Simulation summary

[rev-vdW-DF2 on r²SCAN+rVV10 geometries] hydrogenated amorphous silicon, with 10% H (modelled as H12Si108), reaction Si-Si + H2S → Si-SH + H-Si of one molecule with one Si-Si bond, at one 2.29 Å bond picked as typical, with the attacked Si bonded to 1 H and 3 Si, and the leaving Si to 4 Si at angles of 103°, 113° and 123° to the bond (remark: barely checked against measurements; a learned potential made the glass; probably about 0.2 eV too low, to judge by coupled cluster on molecules; the attacked bond doesn't fully break): E_a (from the molecule's lowest state next to the bond) = 1.23 eV
[r²SCAN+rVV10] otherwise H-passivated Ge(110) surface, reaction Ga(C2H5)3(g) → Ga(C2H5)2* + C2H5* (dissociative adsorption) at two bonded surface atoms (bare Ge and bare Ge), A = 1.36 nm² per surface cell (remark: this method missed its lab check on barriers; a lower path may exist): activation energy from the adsorbed state = 0.16 eV, transition-state energy relative to the separated reactants = -0.68 eV, reverse barrier = 1.50 eV, overall reaction barrier, maximum energy rise from any state to a subsequent state = 0.16 eV
[rev-vdW-DF2//r²SCAN+rVV10] α-AlF3(01-12) at its sixfold site, ligand transfer F* + Ga(CH3)3 → CH3* + GaF(CH3)2, which hands CH3 to a top Al atom (originally bonded to 6 F), 1.92 nm² cell (remark: r2SCAN+rVV10 missed its lab check on barriers; a higher saddle may lie on the way; the barrier may be largely the molecule's release from another site; the saddle may be that of another motion): activation energy from the adsorbed state = 1.28 eV, transition-state energy relative to the separated reactants = 0.08 eV, reverse reaction barrier with the products still adsorbed = 1.45 eV
[RPBE//r²SCAN+rVV10] iodine-passivated Si(100)-2×1 surface with one iodine atom on each dimer atom, etch step (*Si)2(*SiI)SiI + H2O(g) + H2O(g) → (*Si)2(*SiI)Si(OH) + HI(g) + H2O(g) (H2O replacing I, with a second H2O as the proton's relay), simulation cell of 1.18 nm² (remark: r2SCAN+rVV10 missed its lab check on barriers; a higher saddle may lie on the way; includes the strain of a crowded layer): activation energy from the adsorbed state = 1.77 eV, transition-state energy relative to the separated reactants = 1.64 eV
[rev-vdW-DF2//r²SCAN+rVV10] hydroxylated monoclinic-phase HfO2 (-111), OH site density 2.3 per nm² terminal plus 2.3 per nm² bridging, reaction O-Sn(NMe2)3* + H2O → O-Sn(NMe2)2(OH)* + HNMe2 (co-reactant's ligand exchange; following O-H* + Sn(NMe2)4 → O-Sn(NMe2)3* + HNMe2; the grafted Sn is bonded to two O of the surface), A = 1.31 nm² per surface cell (remark: r2SCAN+rVV10 missed its lab check on barriers; a higher saddle may lie on the way; the barrier may be largely the molecule's release from another site): activation energy from the adsorbed state = 1.10 eV, transition-state energy relative to the separated reactants = -0.10 eV, reverse activation barrier measured from the adsorbed final state = 0.67 eV
[HSE06-D3(BJ)//r²SCAN+rVV10 with a CCSD(T) cluster correction] α-cristobalite SiO2(101) with 4.9 single silanols per nm², etch step (*O)3Si(CH3) + HCl(g) → (*O)3SiCl + CH4(g) (HCl replacing CH3), 1.63 nm² cell (remark: r2SCAN+rVV10 missed its lab check on barriers): activation energy from the adsorbed state = 2.32 eV
[HSE06-D3(BJ)//r²SCAN+rVV10] bare InP(110), reaction AlMe3 → AlMe2* + Me* (dissociative adsorption), 1.47 nm² cell (remark: r2SCAN+rVV10 missed its lab check on barriers): activation energy from the adsorbed state = 0.42 eV, transition-state energy relative to the separated reactants = -1.16 eV, reverse barrier = 0.36 eV
[HSE06-D3(BJ)//r²SCAN+rVV10] bare α-Al2O3(0001), reaction WF5* → WF4* + F* (further dissociation; following WF6 → WF5* + F*; the grafted W is bonded to three O of the surface), 1.37 nm² cell (remark: not checked against measurements; a lower path may exist; the starting surface has a lower form): forward activation energy = 0.08 eV, reverse barrier = 0.52 eV, overall reaction barrier, maximum energy rise from any state to a subsequent state = 0.08 eV
[RPBE//r²SCAN+rVV10] (110)-oriented GaP surface, otherwise free of adsorbates, reaction CH3* → CH2* + H* (decomposition of an adsorbed fragment; the group's H moves to a surface P atom that is three or more bonds from its site, and its C atom bonds to a surface Ga atom that is two bonds from its site) at two bonded surface atoms (Ga-CH3 and P-H), in-plane supercell area of 1.25 nm² (remark: r2SCAN+rVV10 missed its lab check on barriers): activation energy E_a = 2.92 eV, reverse barrier = 0.80 eV
[r²SCAN+rVV10] clean monoclinic ZrO2(001) surface, etch step *Zr + *OH + HBr(g) → *Zr-Br + H2O(g) (HBr turning OH into H2O; once the site has reacted with 1 HBr), simulation cell of 1.07 nm² (remark: not checked against measurements; a lower path may exist; the barrier may be largely the molecule's release from another site; the path doesn't form the gaseous product; the surface is metastable, as it has a lower form): activation energy from the adsorbed state = 0.71 eV, transition-state energy relative to the separated reactants = 0.20 eV
[r²SCAN+rVV10] fivefold site of ScF3(100), ligand transfer F* + AlCl(CH3)2 → Cl* + AlF(CH3)2, which hands Cl to a top Sc atom (originally bonded to 5 F; already with 1 Cl in place of as many F), surface area of 1.62 nm² per cell (remark: this method missed its lab check on barriers; a higher saddle may lie on the way; a lower path may exist; other bonds change too; the saddle covers only part of the step; the saddle may be that of another motion): activation energy from the adsorbed state = 0.98 eV, transition-state energy relative to the separated reactants = -1.26 eV, reverse reaction barrier with the products still adsorbed = 0.49 eV
[rev-vdW-DF2 on r²SCAN+rVV10 geometries] HfSiO4 glass, reaction Si-O + NH3 → Si-NH2 + H-O of one molecule with one Si-O bond, site selected as typical, Si–O distance 1.62 Å, first shell of 4 O for the attacked Si and 2 Si for the leaving O, Si–O–Si = 138° (remark: barely checked against measurements; a learned potential made the glass; other bonds change too; probably about 0.2 eV too low, to judge by coupled cluster on molecules; the search is unsure in glasses with a metal; includes the molecule's move from another atom, where it may react more easily): E_a (from the molecule's lowest state next to the bond) = 2.24 eV